Crystal & Case & Functional & Remark & NQCC C_Q for ¹⁷O [MHz] \\
\hline
low-density amorphous InGaZnO$_4$ (4.75 g/cm³) & O atom (bonded to 1 In, 1 Ga and 1 Zn; 4.00 Å from the defect) at interstitial H (charge +1; as a hydroxyl; nearest metals Zn at 2.3 Å, Zn at 2.4 Å, In at 2.6 Å, Zn at 2.7 Å and Ga at 2.9 Å) & LAK on r2SCAN geometries & such values missed their lab check; a learned potential made the glass & 4.49 \\